First-principles data

monocation [Ba(C5H7O2)(H2O)7]⁺ in water solution, distorted tricapped trigonal prismatic, singlet, ligand bound by 2 carbonyl O; ligand, in any protonation state: acetylacetonate; ωB97M-V/SMD//B3LYP-D4 with no outer waters; IAO partial charge of Ba: 1.82 e; intrinsic atomic orbital charge on the acetylacetonate ligand: -0.82 e; average intrinsic atomic orbital (IAO) charge per coordinated water molecule: 0.00 e; net atomic charge of the most positive H from IAO population analysis: 0.422 e
monocation [Ba(HO2)(H2O)8]⁺ in water solution, capped square antiprismatic, singlet, ligand bound by 1 O, protonated at O; ligand, in any protonation state: peroxide; ωB97M-V/SMD//B3LYP-D4 with no outer waters; IAO partial charge of Ba: 1.83 e; IAO fragment charge of the HO2 ligand: -0.75 e; average intrinsic atomic orbital (IAO) charge per coordinated water molecule: -0.01 e; net atomic charge of the most positive H from IAO population analysis: 0.422 e
[BaF(OH)(H2O)7] (solvent: water), distorted tricapped trigonal prismatic, singlet; ωB97M-V/SMD//B3LYP-D4 with no outer waters; IAO partial charge of Ba: 1.84 e; IAO partial charge on coordinated F: -0.80 e; average intrinsic atomic orbital (IAO) charge per coordinated water molecule: -0.03 e; intrinsic atomic orbital (IAO) charge of the hydroxo ligand: -0.82 e; net atomic charge of the most positive H from IAO population analysis: 0.423 e